Q: What does HSE06 hybrid DFT give for TiNb3CN3 (space group P3m1, trigonal) (+0.8% biaxial strain in the (0001) plane)?
A: The electronic DOS in a window of about ±0.2 eV centered on the Fermi energy is 0.338 states/eV per atom.

Task: estimate the r2SCAN meta-GGA result for ZrPdSi (space group Pnma) (+3% biaxial strain in the (001) plane).
Answer: V/N 17 Å³ per atom

Q: What does DFT (PBEsol) give for YTeF (space group P63/mmc, hexagonal) (+2.4% uniaxial strain along [11-20])?
A: The V/N is 24 Å³ per atom.

Task: estimate the rVV10 result for Hf2TiS2Se4 (space group P3m1).
Answer: electronic DOS in a window of about ±0.2 eV centered on the Fermi energy 0.145 states/eV per atom

Task: estimate the r2SCAN+rVV10 result for C10H8 (space group P21/c) (at 0.5 GPa).
Answer: electron effective mass 2.94 mₑ

Experiment gives MgSe (zincblende, F-43m) at ambient pressure a band gap of 4.0 eV.
Task: estimate the WC result for rocksalt MgSe (space group Fm-3m, cubic) (at 2 GPa).
Answer: computed smallest valence-to-conduction band gap at the same k-point 2.692 eV

Task: estimate the WC result for Sr2RhCdN (space group P4/mmm, tetragonal) (+2% uniaxial strain along [001]).
Answer: electronic DOS in a window of about ±0.2 eV centered on the Fermi energy 0.431 states/eV per atom

Task: estimate the HSE06 hybrid DFT result for Ba2Ga3Al4Ge (space group P-4m2, tetragonal).
Answer: formation enthalpy -0.4 eV/atom

Task: estimate the DFT (PBEsol) result for Y3TiCo8 (space group R3m).
Answer: V/N 14 Å³ per atom

Q: What does DFT-LDA give for C5H13N3O3 (space group P-1, triclinic) (-1% biaxial strain in the (001) plane)?
A: The computed electronic band gap is 3.6 eV.

Q: What does r2SCAN+D3(BJ) give for Ca2CrO3Br (space group P4/nmm) (remark: not the ground state)?
A: The bulk modulus is 59 GPa.

Q: What does vdW-DF give for BaCuMnTe3 (space group P21/m, monoclinic)?
A: The electronic DOS in a window of about ±0.4 eV centered on the Fermi energy is 0.423 states/eV per atom, the spin polarization around the Fermi energy is 76.86 % and the max. atomic spin moment m_s is 3.963 μB.

Q: What does DFT-LDA give for TaNb4Ru5 (space group P2/m) (at 7.5 GPa)?
A: The electronic DOS in a window of about ±0.2 eV centered on the Fermi energy is 0.671 states/eV per atom.

Q: What does DFT (PBEsol) give for Mg6SeS2Te3 (space group P31m)?
A: The computed electronic band gap is 1.5 eV.

Task: estimate the HSE06+D3(BJ) result for Hf2ZrSnS8 (space group P1, triclinic) (Cm order) (remark: doubtful: it includes the strain energy of another functional's geometry).
Answer: ΔE vs. C2/m order 2.532 meV atom⁻¹

Q: What does optB86b-vdW give for HfZr5Se6 (space group P-62m)?
A: The electronic DOS in a window of about ±0.4 eV centered on the Fermi energy is 0.466 states/eV per atom.

Task: estimate the DFT (PBEsol) result for Fe4Ni2InGa (space group P-4m2, tetragonal).
Answer: magnetic moment per atom 1.2 Bohr magnetons per atom

Q: What does rev-vdW-DF2 give for 3R-TaSe2 (space group R3m) (at 2 GPa)?
A: The electronic DOS in a window of about ±0.2 eV centered on the Fermi energy is 0.803 states/eV per atom and the mean magnitude of the group velocity on the Fermi surface is 2.712 10⁵ m/s.

In the lab, unstrained VPt3 (phase not stated) shows an ordered moment of 1 μB (for V, 1.7 K, atomically ordered).
Q: What does HSE06 hybrid DFT give for VPt3 (space group I4/mmm, tetragonal) (on the lattice of VAg3)?
A: The electronic DOS in a window of about ±0.2 eV centered on the Fermi energy is 0.645 states/eV per atom, the spin polarization around the Fermi energy is 54.80 % and the max. atomic spin moment m_s is 2.163 μB.

Task: estimate the GW (G0W0 from r2SCAN) result for LiTaS3 (space group Pnma, orthorhombic) (+3% biaxial strain in the (010) plane, other dimensions held).
Answer: computed electronic band gap 2.0 eV

Task: estimate the PET-MAD-S 1.6 (machine-learned potential) result for HfCuGa2 (space group Cmcm, orthorhombic) (at 4 GPa).
Answer: V/N 15 Å³ per atom

Task: estimate the PET-MAD-S 1.6 (machine-learned potential) result for In3Ga4P6As (space group Cm, monoclinic).
Answer: formation enthalpy -0.4 eV/atom

Experimentally, CdSnP2 (I-42d) has a formation enthalpy of -89.8 kJ/mol.
Q: What does HSE06 hybrid DFT give for CdSnP2 (space group P-4m2, tetragonal) (remark: doubtful: it includes the strain energy of another functional's geometry)?
A: The formation enthalpy is -0.1 eV/atom.

Q: What does HSE06 hybrid DFT give for Zn7S5SeTe (space group R3m, rhombohedral) (+1.5% uniaxial strain along [0001], other dimensions held)?
A: The average nearest-neighbor distance is 2.394 angstrom, the smallest first-neighbour distance of sulfur is 2.353 angstrom and the first-shell S bond distance (max.) is 2.397 angstrom.

Task: estimate the r2SCAN meta-GGA result for HfTaMo2O8 (space group C2/m, monoclinic).
Answer: theoretical density 7.886 g cm⁻³, average nearest-neighbor distance 2.019 angstrom, a 9.481 angstrom, cell parameter along the b axis 6.368 angstrom, length of lattice vector c 4.739 angstrom and lattice angle β of the conventional cell 90.39 degrees

Q: What does r2SCAN meta-GGA give for Sr3Cu2Fe2O5S2 (space group I4/mmm, tetragonal) (+2% biaxial strain in the (001) plane, other dimensions held)?
A: The magnetic moment per atom is 0.7 Bohr magnetons per atom.

Q: What does HSE06 hybrid DFT give for W4CuAgGa2 (space group Pm, monoclinic) (-1.5% biaxial strain in the (001) plane)?
A: The V/N is 15 Å³ per atom.

Task: estimate the DFT (PBEsol) result for BiSbTe2O7 (space group C2/m, monoclinic).
Answer: V/N 16 Å³ per atom

Q: What does EAM (force field) give for Ti2Mo5 (space group R-3m, rhombohedral)?
A: The C44 is 88.71 GPa, the Poisson's ratio (Hill) is 0.291, the longitudinal sound velocity v_l (polycrystalline) is 6.192 km s⁻¹, the transverse elastic wave velocity in the polycrystal is 3.360 km s⁻¹ and the θ_D from the mean sound velocity is 441.6 K.

Task: estimate the DFT (PBEsol) result for RbMgCrCl6 (space group P312, trigonal) (spins alternating (0001) planes).
Answer: V/N 28 Å³ per atom

Q: What does rSCAN give for Zr3TiAs4 (space group P3m1, trigonal)?
A: The formation enthalpy is -1.3 eV/atom.

Q: What does DFT-LDA give for ZrGeO4 (space group P-4m2, tetragonal)?
A: The computed electronic band gap is 1.0 eV.